## reactant complex of the gas-phase protonolysis Pt(acac)2 + CH<sub>3</sub>CH(CH<sub>3</sub>)OH → Pt(CH<sub>3</sub>CH(CH<sub>3</sub>)O)(acac) + Hacac, singlet; Hacac: acetylacetone (enol), acac: acetylacetonate
ωB97X-D3(BJ) results
r_Pt–O (bond cleaved in the reaction): 1.99 Å
MBO(Pt–O) for the bond broken during the reaction: 1.19
r_H–O (bond cleaved in the reaction): 0.97 Å
MBO(H–O) for the bond broken during the reaction: 0.95
Pt-O bond distance (bond that forms during the reaction): 3.92 Å
Mayer bond index of the Pt-O bond that the reaction creates: 0.00